Simulation summary

According to r²SCAN ΔSCF, Al on Hf's site next to F on O's site in monoclinic HfO2 (space group P21/c) (charge 0, on the O site with 3 Hf at 2.04 to 2.14 Å, atom: F with 2 Hf at 2.16 to 2.24 Å, 1 Al at 2.36 Å and 5 O at 2.57 to 2.79 Å, part of the defect) (remark: such values missed their lab check, which had only other elements) has a F 1s XPS chemical shift vs. F on the O site (q = +1) of -1.05 eV, an initial-state contribution to the F 1s core-level shift relative to substitutional F on the O site in charge state +1 of -0.96 eV and a core-hole screening contribution to the F 1s binding-energy shift with respect to substitutional F_O with charge +1 of -0.09 eV. According to RPBE ΔSCF on r²SCAN+rVV10 geometries, an F atom (bonded to Hf; one of 2 alike) of intact adsorbed HfF4 on O(2×2)/Ru(0001) surface with hcp-site O at 1/4 ML coverage (0.99 nm⁻² coverage) (remark: not checked against measurements) has a chemical shift of the fluorine 1s binding energy relative to fluorine bonded to hafnium in HfF₄ vapour, corrected by adding the work function of the adsorbate-free surface of -3.16 eV. At the PBEsol ΔSCF on r²SCAN+rVV10 geometries level, an F atom (in F5Mo; bonded to Mo, and to Al of the surface; one of 3 alike) of the adsorbed product of the step MoF6 → MoF5* + F* on pristine α-Al₂O₃(0001) (0.73 nm⁻² coverage) (remark: not checked against measurements; the product may have lower forms; less sure, as electrons probably drifted into a level that the hole pulls down) shows a F 1s XPS chemical shift referenced to the F atom bonded to Mo in the free MoF₆ molecule of -2.24 eV. According to HSE06 ΔSCF on r²SCAN geometries, the F-Ge pair (F_O–Ge_Si) in α-quartz silica (space group #154) (charge -1, atom: F with 1 Si at 1.69 Å, part of the defect) (remark: such values missed their lab check, which had only other elements) has a F 1s XPS chemical shift vs. F on the O site (q = +1) of -6.67 eV.